Calculated properties

SiC (4H polytype, (000-1) face, H-covered), neutral S atom on C's site, 0.98 nm² surface cell | rev-vdW-DF2//r2SCAN+rVV10 (remark: r2SCAN+rVV10 missed its lab check; a state is metallic, and so sensitive to the k-mesh) | segregation energy from the fifth atomic layer to the top atomic layer, with that site's H gone to the gas as ½ H2 (negative if favourable) -2.36 eV